Simulation summary

r²SCAN gives Pb replacing Sr (Pb_Sr) in Ag2SrS2 (space group #164) (1 in 9) a lattice constant a of 4.282 Å, a lattice constant c of 7.028 Å, a mean distance from the doped site to its 6 nearest neighbours of 2.998 Å and a change in volume per atom of 0.086 %.
GGA-PBEsol predicts that Ni2AgSn4 (space group R-3m) has a density of states within about 0.2 eV of the Fermi level of 0.370 states/eV per atom, a shear modulus (Hill average) of 42.03 GPa, a Young's modulus (Hill average) of 109.9 GPa, an elastic constant C11 of 146.6 GPa, an elastic constant C12 of 68.98 GPa and an elastic constant C13 of 67.33 GPa.
GGA-PBEsol gives ZnAu2At4 (space group #111) a lattice constant a of 6.478 Å and a lattice constant c of 6.034 Å.
GGA-PBEsol gives Mo2TiZrC4 (space group #12) a lattice constant a of 10.34 Å, a lattice constant b of 3.084 Å, a lattice constant c of 5.417 Å, a density of 7.393 g/cm³, a mean distance to the nearest neighbour of 2.143 Å and a β of the conventional cell of 99.73 °.
MACE-MPA-0+D3(BJ) (machine-learned potential) gives an atomically thin sheet of ZrHfS2Te2 (space group #10) (2 layers) a cleavage energy of 0.36 J/m².
r²SCAN gives the (010) surface of Sr3Au4Al2 (space group C2/m) (9.1 Å film) a mean distance to the nearest neighbour of 2.725 Å, a distance between the film's outermost nuclei of 6.924 Å and a shortest distance between two atoms of 2.496 Å.
r²SCAN+SOC predicts that Y substituting for Pt (next to 6 Te) in mitrofanovite Pt3Te4 (space group R-3m) (1 in 21) (remark: doubtful: it includes the strain energy of another functional's geometry) has a substitution energy of -1.29 eV.
r²SCAN predicts that Sn substituting for Ca in Ca2CuO3 (space group Immm) (1 in 10) has a substitution energy of 5.07 eV.
AM05 gives Ca2CdAuZn4 (space group Pm) a density of states within about 0.4 eV of the Fermi level of 0.504 states/eV per atom.
r²SCAN gives AlGa2InP3N (space group #8) a density of 4.279 g/cm³, a mean distance to the nearest neighbour of 2.166 Å, a lattice constant a of 7.549 Å, a lattice constant b of 7.489 Å, a lattice constant c of 5.328 Å and a β of the conventional cell of 90.55 °.
HSE gives Li8TeSe3O16 (space group #3) a computed band gap of 3.91 eV.
r²SCAN gives the (100) surface of Ti5IrGa2 (space group I4/mmm) (9.0 Å film) a work function of 4.57 eV.
MACE-MPA-0 (machine-learned potential) predicts that Al5Ni2Co2Ru (space group #8) has a volume of 12.2 Å³ per atom.
GGA-PBEsol predicts that Ir3Sc2Y (1 0 1) (space group #123) (12.3 Å film) has a surface energy of 2.21 J/m².
HSE gives TaTiO4 (space group #14) a net magnetic moment of 0.17 μB per atom.
GGA-PBEsol predicts that Hg3Sr (space group #194) has a formation energy of -0.47 eV per atom.